| compound | space group | theory | result |
|---|---|---|---|
| triclinic C<sub>2</sub>H<sub>5</sub>CdN<sub>3</sub>O<sub>5</sub>S | P-1 | r²SCAN | r2SCAN gap without the coupling 5.13 eV |
| MnFePd6 | P4/mmm | r²SCAN | resistivity times mean free path along worst axis 11.4 ×10⁻¹⁶ Ω m²; spin polarisation of current 47 % |